{"compound": "clean 2×1-reconstructed Si(001) surface", "system": "band of the rock of AsH2 bonded to Si (one mode per cell) at the reacting site after the step AsH3(g) → AsH2* + H* (at the two atoms of one dimer (bare Si and bare Ge)), 2.4 nm² cell", "method": "r²SCAN+rVV10", "remark": "the product may have lower forms", "wave number (harmonic) [cm-1]": 632, "harmonic frequency with H replaced by D [cm-1]": 465}
{"compound": "α-quartz SiO2", "space_group": "P3221", "system": "C on O's site next to interstitial H, charge +1, C1 symmetry, local vibrational mode: the only one, mainly a stretch of C-H", "method": "DFT (r2SCAN)", "wave number within the harmonic approximation [cm-1]": 3116, "harmonic vibrational frequency of the deuterated defect (H → D) [cm-1]": 2287, "harmonic frequency with ¹³C substituted for ¹²C at the defect C atom [cm-1]": 3107}
{"compound": "NH2/NH-terminated β-Si3N4(0001) (6.0 NH2 nm⁻², 6.0 NH nm⁻²)", "system": "band of the bend of NH bonded to two Si (one mode per cell) at the reacting site after the step N-H* + SiMe3Cl → N-SiMe3* + HCl, 1.5 nm² cell", "method": "DFT (PBEsol)", "remark": "such values missed their lab check in r2SCAN+rVV10; the product may have lower forms", "wave number (harmonic) [cm-1]": 1240}
{"compound": "hydroxylated m-HfO2(-111) with 2.3 terminal and 2.3 bridging OH groups per nm²", "system": "band of the Hf-O stretch of OH bonded to two Hf (mixed with the skeletal bend at Hf bonded to three Cl and three O; one mode per cell) at the reacting site after the step O-H* + HfCl4 → O-HfCl3* + HCl, 1.3 nm² cell", "method": "rev-vdW-DF2", "remark": "such values missed their lab check in r2SCAN+rVV10; the product may have lower forms; less sure, as it couples to atoms that were held", "wave number (harmonic) [cm-1]": 421}